Simulation summary

| Compound | Symmetry | System | Functional | Transition level ε(+/0) measured from the VBM [eV] | Transition level ε(+/0) measured down from the CBM [eV] |
|---|---|---|---|---|---|
| corundum-type indium(III) oxide | R-3c | Sn atom occupying an In lattice site | HSE06 hybrid DFT | 2.72 | 0.02 |